crystal & symmetry & system & functional & remark & surface energy per unit area [J m⁻²] & experimental value \\
\hline
α-cristobalite SiO2 & #92 & (0 0 1) face, 7.0 Å film & SCAN+rVV10 & doubtful: it includes the strain energy of another functional's geometry & 2.23 & SiO2 (amorphous): mean surface energy 0.26 J/m² (siloxane (Si-O-Si) surface) \\
Sc6Ru5Ge & #71 & (0 0 1) face, 20.2 Å film & DFT-HSE06 & doubtful: it includes the strain energy of another functional's geometry & 2.37 & - \\
Ru5Co2 & R-3m & (11-20) surface, 4.0 Å film & DFT-r2SCAN & doubtful: it includes the strain energy of another functional's geometry & 2.75 & - \\
CaNi2In2 & #12 & (0 1 0) face, 11.9 Å film & PET-OMat-S (machine-learned potential) & - & 0.94 & - \\
NiAs-type AlP & #194 & (11-20) face, 8.9 Å film & WC & doubtful: it includes the strain energy of another functional's geometry & 1.14 & - \\
HfSnS2 & R-3m & (11-20) surface, 13.9 Å film & DFT-PBEsol & - & 0.75 & - \\
BaPtAuBi2 & P21/m & (100) surface, 10.0 Å film & r2SCAN+SOC & doubtful: it includes the strain energy of another functional's geometry & 0.54 & - \\
PtPd8Zn2 & #12 & (1 0 0) face, 13.4 Å film & DFT-PBEsol & - & 2.02 & - \\
CrCo5Al4 & P4/mmm & (110) surface, 4.0 Å film & DFT-PBEsol & - & 2.43 & - \\
Zr2TiGeO8 & #44 & (0 1 0) face, 9.9 Å film & HISS & doubtful: it includes the strain energy of another functional's geometry & 0.89 & - \\
Cs2RuO2Cl4 & I4/mmm & (100) surface, 3.6 Å film & DFT-r2SCAN & - & 0.16 & - \\
Ti2Ta2Zn & #69 & (0 1 0) face, 8.7 Å film & PET-OMat-S (machine-learned potential) & - & 1.75 & - \\
PtIn5 & #11 & (1 0 0) face, 8.3 Å film & PET-OMat-S (machine-learned potential) & - & 0.43 & - \\
Cs2BaI4 & #12 & (0 1 0) face, 10.2 Å film & DFT-HSE06 & - & 0.17 & - \\
MgGa2SiN4 & #121 & (1 0 0) face, 9.1 Å film & DFT-PBEsol & - & 3.29 & - \\
LaYAgZn & #216 & (1 1 0) face, 10.3 Å film & DFT (LDA) & doubtful: it includes the strain energy of another functional's geometry & 1.02 & - \\
KInS & #63 & (0 0 1) face, 15.0 Å film & DFT-PBEsol & - & 0.21 & - \\
TiTaNiAu & #99 & (1 1 0) face, 6.7 Å film & HISS & doubtful: it includes the strain energy of another functional's geometry & 2.29 & - \\
Pd4P & #88 & (0 0 1) face, 5.6 Å film & DFT-PBEsol & - & 1.75 & - \\
Ni3Fe & #123 & (1 1 0) face, 3.5 Å film & DFT-r2SCAN & - & 2.45 & - \\
Sc2Zr2O7 & C2/m & (010) surface, 8.9 Å film & DFT-HSE06 & - & 1.07 & - \\
Co2Pt3 & I4/mmm & (110) surface, 3.8 Å film & HSE12s & doubtful: it includes the strain energy of another functional's geometry & 2.05 & - \\
CaZn2Sn2 & #139 & (1 0 0) face, 9.0 Å film & WC & doubtful: it includes the strain energy of another functional's geometry & 0.72 & - \\
Ba5Mg & P4/mmm & (110) surface, 6.1 Å film & AM05 & doubtful: it includes the strain energy of another functional's geometry & 0.50 & - \\